PBEsol gives Au$_{4}$PbSiP$_{4}$ (space group Amm2, No. 38) a density of states within about 0.2 eV of the Fermi energy of 0.270 states/eV per atom.
r2SCAN gives Zr$_{2}$PtNi (space group P4/mmm, No. 123) a density of states within about 0.2 eV of the Fermi energy of 1.038 states/eV per atom and an average electron speed at the Fermi level of 4.212 10⁵ m/s.
r2SCAN gives NaLiPd$_{6}$ (space group C2/m, No. 12) a density of states within about 0.2 eV of the Fermi energy of 1.075 states/eV per atom.
r2SCAN gives PtBi (space group P63/mmc) (on the lattice of MnBi) a density of states within about 0.2 eV of the Fermi energy of 0.427 states/eV per atom and an average electron speed at the Fermi level of 9.194 10⁵ m/s.
LDA predicts that HfNb$_{2}$TaC$_{4}$ (space group R3m, No. 160) has a density of states within about 0.2 eV of the Fermi energy of 0.308 states/eV per atom.
r2SCAN predicts that Li2AgP (space group P63/mmc) (at 4.5 GPa) has a density of states within about 0.2 eV of the Fermi energy of 0.065 states/eV per atom.
WC predicts that MnFe$_{2}$Co (space group Pmmm, No. 47) (uniaxial strain ε = -0.75% along [100]) has a density of states within about 0.2 eV of the Fermi energy of 0.938 states/eV per atom, an average electron speed at the Fermi level of 2.622 10⁵ m/s, a spin polarization around the Fermi energy of 56.16 % and a largest local spin magnetic moment μ$_{spin}$ of 2.511 Bohr magnetons.
PBEsol gives EuIn$_{2}$As$_{2}$ (space group P6$_{3}$/mmc, No. 194) (uniaxial strain ε = +1% along [1$\bar{1}$00]) (remark: doubtful) a density of states within about 0.2 eV of the Fermi energy of 0.247 states/eV per atom and a spin polarization around the Fermi energy of 85.66 %.
PBE predicts that WMo$_{3}$N$_{4}$ (space group P$\bar{3}$m1, No. 164) has a density of states within about 0.2 eV of the Fermi energy of 0.371 states/eV per atom.
PBEsol gives Co$_{3}$Pt$_{2}$Ni$_{3}$ (space group Pm, No. 6) (uniaxial strain ε = +1.5% along [010]) a density of states within about 0.2 eV of the Fermi energy of 1.171 states/eV per atom, a spin polarization around the Fermi energy of -71.02 %, a largest local spin magnetic moment μ$_{spin}$ of 1.800 Bohr magnetons, an E$_{strained}$ − E$_{unstrained}$ of 2.704 meV per atom and a tension-positive uniaxial stress of 4.578 GPa.
PBE predicts that CoCuC2 (space group Amm2) (remark: doubtful) has a density of states within about 0.2 eV of the Fermi energy of 0.635 states/eV per atom and a spin polarization around the Fermi energy of -15.84 %.
LDA (VWN) predicts that ZrTiN2 (space group P-3m1) has a density of states within about 0.2 eV of the Fermi energy of 0.442 states/eV per atom.
rSCAN gives Co$_{2}$HfSi$_{2}$ (space group I4/mmm, No. 139) (under biaxial strain of -4.5% in the (001) plane) a density of states within about 0.2 eV of the Fermi energy of 0.422 states/eV per atom.
PBEsol gives NbSiC$_{2}$ (space group P$\bar{3}$m1, No. 164) a density of states within about 0.2 eV of the Fermi energy of 0.197 states/eV per atom.
LDA gives L13 Pt$_{3}$Cu a density of states within about 0.2 eV of the Fermi energy of 0.816 states/eV per atom.
PBEsol predicts that Mn$_{2}$Co$_{4}$GaGe (space group R$\bar{3}$m, No. 166) has a density of states within about 0.2 eV of the Fermi energy of 0.409 states/eV per atom, a spin polarization around the Fermi energy of 88.67 % and a largest local spin magnetic moment μ$_{spin}$ of 2.723 Bohr magnetons.
r2SCAN gives NbWTe₄ (space group P6̄m2, No. 187) ((0001) biaxial strain, ε = -3%) a density of states within about 0.2 eV of the Fermi energy of 0.629 states/eV per atom.
PBE+SOC predicts that Pd$_{6}$GeSi$_{2}$ (space group P$\bar{6}$, No. 174) (uniaxial strain ε = +1% along [0001]) (remark: doubtful: the k-mesh, or the interpolation on it, may be too coarse) has a density of states within about 0.2 eV of the Fermi energy of 0.217 states/eV per atom.
r2SCAN gives BNbC2 (space group R3m) a density of states within about 0.2 eV of the Fermi energy of 0.075 states/eV per atom.
revPBE gives AgAu$_{2}$ (space group Immm, No. 71) (under biaxial strain of -4.5% in the (001) plane) a density of states within about 0.2 eV of the Fermi energy of 0.287 states/eV per atom.
PBEsol+D3(BJ) gives Ga2Sb2PAs3 (space group Cm) (remark: doubtful) a density of states within about 0.2 eV of the Fermi energy of 0.095 states/eV per atom.
PBEsol predicts that Hf$_{2}$NbO$_{6}$ (space group P$\bar{3}$m1, No. 164) (uniaxial strain ε = -3.6% along [0001]) (remark: doubtful: the average over energy may be far from the value at the Fermi level itself, and can even change the other way) has a density of states within about 0.2 eV of the Fermi energy of 0.715 states/eV per atom.
LDA predicts that VPtTe4 (space group C2/m) (-1.5% uniaxial strain along [001]) has a density of states within about 0.2 eV of the Fermi energy of 0.617 states/eV per atom, a spin polarization around the Fermi energy of 45.21 % and a largest local spin magnetic moment μ$_{spin}$ of 1.489 Bohr magnetons.
PBEsol gives NaCl-type TmAs (remark: doubtful: the cells may be in different spin or electronic states, so their differences needn't come from the stated change) a density of states within about 0.2 eV of the Fermi energy of 4.553 states/eV per atom, an average electron speed at the Fermi level of 0.826 10⁵ m/s, a spin polarization around the Fermi energy of -88.90 % and a largest local spin magnetic moment μ$_{spin}$ of 1.505 Bohr magnetons.
PBE gives VWN$_{2}$ (space group Amm2, No. 38) a density of states within about 0.2 eV of the Fermi energy of 0.484 states/eV per atom.
LAK gives MoRu$_{2}$Co (space group P$\bar{6}$m2, No. 187) a density of states within about 0.2 eV of the Fermi energy of 0.873 states/eV per atom, a spin polarization around the Fermi energy of -24.92 % and a largest local spin magnetic moment μ$_{spin}$ of 1.975 Bohr magnetons.
optB88-vdW predicts that NbMoSe$_{4}$ (space group P$\bar{6}$m2, No. 187) has a density of states within about 0.2 eV of the Fermi energy of 0.500 states/eV per atom.
LAK gives Fe$_{2}$CoNi (space group P4/mmm, No. 123) a density of states within about 0.2 eV of the Fermi energy of 0.896 states/eV per atom, an average electron speed at the Fermi level of 3.395 10⁵ m/s, a spin polarization around the Fermi energy of -71.07 % and a largest local spin magnetic moment μ$_{spin}$ of 3.090 Bohr magnetons.
rev-vdW-DF2 gives TaMoSTe$_{3}$ (space group P3m1, No. 156) (uniaxial strain ε = -3.6% along [1$\bar{1}$00]) a density of states within about 0.2 eV of the Fermi energy of 0.607 states/eV per atom, an E$_{strained}$ − E$_{unstrained}$ of 12.43 meV per atom and a tension-positive uniaxial stress of -4.481 GPa.
WC predicts that Ta3Ge2Si4 (space group Fmm2) has a density of states within about 0.2 eV of the Fermi energy of 0.271 states/eV per atom.
r2SCAN gives HfTi3N4 (space group Cmmm) a density of states within about 0.2 eV of the Fermi energy of 0.408 states/eV per atom.
PBE+D3(BJ) gives InSn (space group P6$_{3}$/mmc, No. 194) a density of states within about 0.2 eV of the Fermi energy of 0.511 states/eV per atom, an average electron speed at the Fermi level of 10.27 10⁵ m/s, a Voigt–Reuss–Hill shear modulus of 7.98 GPa, a Hill-averaged Young's modulus of 22.55 GPa, an elastic stiffness coefficient c$_{11}$ of 48.05 GPa and an elastic stiffness coefficient c$_{12}$ of 40.46 GPa.